compound; space group; functional; result
FrNaHgTe2; Cmme, no. 67; r²SCAN+rVV10; "nearest-neighbour bond length d(Hg–Te) 2.63 angstrom; nearest-neighbour bond length d(Na–Te) 3.11 angstrom; nearest-neighbour bond length d(Fr–Te) 4.01 angstrom"
Ac2GeBr2; R-3m, no. 166; r²SCAN+rVV10; "electric field gradient (EFG) V_zz at actinium nuclei 8.50 ×10²¹ V/m²; quadrupole asymmetry parameter for actinium 0.00; electric field gradient (EFG) V_zz at germanium nuclei 0.012 ×10²¹ V/m²; quadrupole asymmetry parameter for germanium 0.00; unsigned quadrupole coupling constant (QCC) of Ge 0.056 MHz; highest nuclear quadrupole resonance frequency of germanium 0.009 MHz"
C11H11ClN2O3; P-1; r²SCAN+rVV10; "second-order elastic constant C24 -8.2 GPa; second-order elastic constant C25 -6.4 GPa; second-order elastic constant C26 1.6 GPa; second-order elastic constant C34 -0.2 GPa; second-order elastic constant C35 -5.8 GPa; second-order elastic constant C36 1.2 GPa"
La2GeS5; P21/c, no. 14; r²SCAN+rVV10; second-order elastic constant C46 -4.7 GPa
ScTaFeRu; P4mm; r²SCAN; "bare Drude plasma energy 3.41 eV; minimum unscreened plasma energy over polarizations 2.84 eV; lowest plasmon frequency 13.90 eV; total solar absorptance of an opaque surface 46 %; daylight transmittance of a 10 nm film 19 %; spectral width of the indefinite-permittivity range 0.00 eV"
Cs3CaCd2Br9; P-3m1, no. 164; r²SCAN+rVV10; "electric field gradient (EFG) V_zz at calcium nuclei -0.034 ×10²¹ V/m²; quadrupole asymmetry parameter for calcium 0.00; unsigned quadrupole coupling constant (QCC) of Ca 0.033 MHz; highest nuclear quadrupole resonance frequency of calcium 0.007 MHz; electric field gradient (EFG) V_zz at cadmium nuclei 0.056 ×10²¹ V/m²; quadrupole asymmetry parameter for cadmium 0.00"
Chevrel-phase CeMo6Se8; R-3, no. 148; r²SCAN; "mean Bader atomic volume of cerium 21.5 Å3; mean Bader atomic volume of molybdenum 14.2 Å3; mean Bader atomic volume of selenium 26.2 Å3"
Li7UO6; R3, no. 146; r²SCAN+U; volume 10.2 Å^3/atom
Sc2OsZn; P4/mmm, no. 123; r²SCAN; "R(450 nm) 46 %; R(550 nm) 48 %; R(633 nm) 48 %; R(650 nm) 48 %"
Al2TeSe2; I41md, no. 109; r²SCAN+rVV10; electron effective mass m* 0.45 m_0
Ca5Al2; Ibam, no. 72; r²SCAN; "plasma energy 1.38 eV; root-mean-square Fermi velocity 2.61 ×10⁵ m/s; resistivity–mean free path product (ρλ) 78.0 ×10⁻¹⁶ Ω m²; minimum plasma frequency 0.95 eV; maximum plasma energy ħω_p 1.59 eV; ρλ along the most favorable axis 56.8 ×10⁻¹⁶ Ω m²"
MgVPd6; P4/mmm, no. 123; r²SCAN; calculated band gap E_g 0.00 eV
CsAgSnF6; P312; r²SCAN; volume 21.6 Å^3/atom
Li2CuF5; C2/c, no. 15; r²SCAN; "unsigned quadrupole coupling constant (QCC) of Cu 35.2 MHz; highest nuclear quadrupole resonance frequency of copper 17.9 MHz"
BaEuGa4O8; Imm2; r²SCAN; "plasma energy 1.13 eV; root-mean-square Fermi velocity 1.47 ×10⁵ m/s; resistivity–mean free path product (ρλ) 170 ×10⁻¹⁶ Ω m²; minimum plasma frequency 1.06 eV; maximum plasma energy ħω_p 1.17 eV; ρλ along the most favorable axis 164 ×10⁻¹⁶ Ω m²"
LaPtSnH2; P63/mmc, no. 194; r²SCAN; "⟨q_Bader⟩(La) 1.68 e; ⟨q_Bader⟩(Pt) -1.09 e; ⟨q_Bader⟩(Sn) 0.04 e; ⟨q_Bader⟩(H) -0.32 e"
BaEu2I6; P-31m, no. 162; r²SCAN+rVV10; "Eu-projected spin moment magnitude from a calculation with spin-orbit coupling 6.91 μB; total spin moment M_spin with spin–orbit coupling (SOC) 13.96 μB per formula unit"
CsHI; Immm, no. 71; r²SCAN+rVV10 shifted to the HSE06 gap; "long-wavelength limit of the optical refractive index n_∞ 1.66; high-frequency relative permittivity 2.75; index of refraction at 589 nm 1.69; long-wavelength Δn 0.031; birefringence Δn at 589 nm 0.032; Abbe number (ν_d) 27"
YMgZn; P63/mmc; r²SCAN; "electric field gradient (EFG) V_zz at yttrium nuclei -2.87 ×10²¹ V/m²; quadrupole asymmetry parameter for yttrium 0.00; electric field gradient (EFG) V_zz at magnesium nuclei 0.07 ×10²¹ V/m²; quadrupole asymmetry parameter for magnesium 0.00; unsigned quadrupole coupling constant (QCC) of Mg 0.336 MHz; highest nuclear quadrupole resonance frequency of magnesium 0.101 MHz"
β-Sr2CrO4; -; r²SCAN+U; asymptotic Curie temperature 0.45 K
Sr2Cu3As4; P-4m2, no. 115; r²SCAN; formation energy per atom -0.65 eV/atom
ZrWGe; Pnma, no. 62; r²SCAN; "⟨q_Bader⟩(Zr) 1.44 e; ⟨q_Bader⟩(W) -0.19 e; ⟨q_Bader⟩(Ge) -1.25 e"
Sr5Zn2Sn; I4/mcm, no. 140; r²SCAN; "number of electrons in occupied 3d states per Zn atom 10; centroid of the occupied Zn 3d PDOS (E_F = 0) -7.25 eV; number of electrons in occupied 5s states per Sn atom 1.8; centroid of the occupied Sn 5s PDOS (E_F = 0) -6.91 eV; number of electrons in occupied 5p states per Sn atom 4.4; centroid of the occupied Sn 5p PDOS (E_F = 0) -1.44 eV"
Pt5SnGe; P4/mmm, no. 123; r²SCAN; "elastic shear modulus 72.6 GPa; elastic modulus 196 GPa; Poisson's ratio σ 0.35; ρ 16.9 g/cm³; bulk modulus B 214 GPa; universal elastic anisotropy index 0.27"